Q: What does rev-vdW-DF2 give for the elementary step cyclo[C(CHC)CH(O)CHCHCHCH]* → cyclo[C(CHC)CH(O)CCHCHCH]* + H* on the Ru(10-15) surface (remark: not checked against measurements)?
A: The ΔE<sub>rxn</sub> (species adsorbed separately) is 0.48 eV.

Q: What does r2SCAN+rVV10 give for a 5-layer stack of WS2 in AbA CaC AbA CaC AcA stacking (sites lettered from the bottom, anions in capitals) (remark: not checked against measurements)?
A: The E<sub>b</sub> per interface is 22.42 meV/Å², the change in electrostatic potential from the bottom vacuum to the top vacuum is 54.2 mV and the vertical 2D polarization (up is positive) is 0.480 pC/m.

Task: estimate the r2SCAN ΔSCF on r2SCAN+rVV10 geometries result for a surface Zr atom (bonded to 8 O; 1.6 Å below the adsorbate-free surface's top heavy atom) beside reacted acetylacetone (enol) (split into C5H7O2 (on Zr) and H (on O)) on hydroxylated monoclinic ZrO2(-111), with 4.5 bridging OH per nm² (coverage 0.75 per nm²) (remark: its lab check passed, but had no case like this; its calibration, in a metal, may not carry over; other products may be lower; less sure for a transition metal in a compound).
Answer: BE(Zr 3d5/2) relative to E<sub>vac</sub> of the surface prior to adsorption (single-line experimental calibration) 186.43 eV

Task: estimate the optB88-vdW//rev-vdW-DF2 result for cyclo[C(CH<sub>2</sub>CH<sub>3</sub>)(SiI<sub>2</sub>)CHCHCHCH]* ⟶ cyclo[C(CH<sub>2</sub>CH<sub>3</sub>)(SiI)CHCHCHCH]* + I* on CoSi<sub>2</sub>(111) with Si termination (remark: not checked against measurements).
Answer: ΔE<sub>rxn</sub> (species adsorbed separately) -0.56 eV

Task: estimate the hybrid DFT (HSE06) result for hexagonal wurtzite Ga<sub>0.75</sub>Sc<sub>0.25</sub>N with compensating cation and N vacancies at sublattice site fractions of 4.17% and 4.17% respectively (stress-free, one quasi-random Ga34Sc12N46 cell, single domain) (remark: not checked against measurements).
Answer: stress-form piezoelectric constant (e33) 0.79 C/m2, stress-form piezoelectric constant (e31) -0.83 C/m2, stress-form piezoelectric constant (e15) -0.46 C/m2 and effective piezoelectric stress coefficient e<sub>31</sub>,f of a clamped film -1.10 C/m2

Q: What does r2SCAN+rVV10 give for a Cl atom (in ClH2Si; bonded to Si; accepting an H bond from O) of the adsorbed product of the step O-SiMe3* + SiH2Cl2 → O-SiH2Cl* + SiMe3Cl (earlier: SiMe3(NMe2) binds at O-H and loses NMe2 as HNMe2) on α-cristobalite SiO2(101) with 4.9 single silanols per nm² (coverage 0.61 per nm²) (remark: the product may have lower forms)?
A: The interatomic distance between bonded Cl and Si atoms is 2.06 Å, the d(H···A) of the H-bond accepted from O is 2.53 Å and the height relative to the topmost heavy atom of the surface before adsorption is 1.6 Å.

Task: estimate the DFT (r2SCAN) result for an O atom (bonded to 1 In and 2 Ga; 3.35 Å from the defect) at an O vacancy (charge +2; the missing O was bonded to 1 In and 3 Zn; nearest metals Zn at 1.9 Å, Zn at 2.1 Å, In at 2.6 Å, Zn at 2.9 Å and Ga at 3.3 Å) in a-InGaZnO<sub>4</sub> (cooling rate 270 K/ps) (remark: not checked against measurements; a learned potential made the glass; includes a lasting rearrangement of the glass; without the cell's charged background, about 0.2 eV higher per unit of positive charge; with the core hole its sign may differ).
Answer: initial-state O 1s core-level binding energy shift relative to the O average in the defect-free film -0.59 eV and defect-induced initial-state shift in the O 1s binding energy of the same atom -0.39 eV

Q: What does RPBE//r2SCAN+rVV10 give for the etch step (*Ge)(*GeH)(*Si)SiF + HF(g) → (*Ge)(*GeH)SiF2 + *SiH (HF breaking the Si-Si back bond) on (100)-oriented Si<sub>0.5</sub>Ge<sub>0.5</sub> with a 2×1 surface whose dimer atoms each carry one H (at the Si that starts bonded to F at 1.61, Si at 2.36, Ge at 2.40 and Ge at 2.46 Å, whose 2.36 Å bond breaks, 1.22 nm² cell) (remark: r2SCAN+rVV10 missed its lab check on barriers; one random arrangement of the alloy)?
A: The activation energy E<sub>a</sub> with respect to the adsorbed reactant state is 1.59 eV, the ΔE‡ measured from the separated reactants is 1.53 eV and the energy barrier for the reverse reaction is 2.03 eV.

Q: What does r2SCAN+rVV10//rev-vdW-DF2 give for the reaction NHN* → NH* + N* on Hf/N-terminated HfN(100) (remark: not checked against measurements; the program warned about an electronic state)?
A: The ΔE<sub>rxn</sub> (species adsorbed separately) is -0.17 eV.

Task: estimate the r2SCAN-D4//ωB97X-D3(BJ) result for the gas-phase dissociative ionization e⁻ + AlMe(SiH3) → Al(SiH3)⁺ + CH3 + 2 e⁻ (remark: not checked against measurements).
Answer: thermochemical threshold E<sub>th</sub>(0 K) 9.45 eV

Task: estimate the DFT (r2SCAN) result for an O atom (bonded to 1 In, 1 Ga and 1 Zn; 3.93 Å from the defect) at interstitial H (charge -1; as a hydroxyl; nearest metals Zn at 2.6 Å, Zn at 2.6 Å, Ga at 2.6 Å, Ga at 2.6 Å and In at 2.9 Å) in amorphous multicomponent oxide with In, Ga and Zn cations in a mole ratio of 1:1:2 (remark: not checked against measurements; a learned potential made the glass; metals trap two of the electrons, and in HSE06 such forms are almost never as stable as charge +1; includes a lasting rearrangement of the glass; without the cell's charged background, about 0.2 eV higher per unit of positive charge; with the core hole its sign may differ).
Answer: initial-state O 1s core-level binding energy shift relative to the O average in the defect-free film -0.29 eV and defect-induced initial-state shift in the O 1s binding energy of the same atom -0.09 eV

Q: What does HSE06-D3(BJ)//r2SCAN+rVV10 give for the reaction O-H* + HfCp(NMe2)3 → O-Hf(C5H5)(NMe2)2* + HNMe2 (HfCp(NMe2)3 = (cyclopentadienyl)tris(dimethylamido)hafnium) at a full inhibitor layer of aniline (bound by aniline + OH* → C6H6N* + H2O; 4.2 per nm²), less one molecule per cell, on amorphous HfO<sub>2</sub> surface with an OH density of 6.7 nm⁻² (1.19 nm² cell) (remark: not checked against measurements; a surface atom is drawn up, over an unknown barrier; an unconfirmed saddle; one patch of a glass that a learned potential made)?
A: The transition-state energy referenced to the reactants at infinite separation is 0.74 eV, the reaction barrier from the adsorbed state is 1.64 eV and the ΔE<sub>TS</sub>, inhibited minus uninhibited surface, each at its best site is 2.49 eV.